compound, case, theory, remark, ¹⁷O QCC (C_Q) [MHz]
amorphous InGaZnO4 of low density (5.53 g/cm³), "O atom (bonded to 1 In, 2 Ga and 1 Zn; 3.12 Å from the defect) at interstitial H (charge -1; as H on metal; nearest metals In at 1.9 Å, In at 2.0 Å, Zn at 2.2 Å, Ga at 3.2 Å and Zn at 3.3 Å)", LAK on r2SCAN geometries, such values missed their lab check; a learned potential made the glass; usually not the lowest form at this charge, 2.20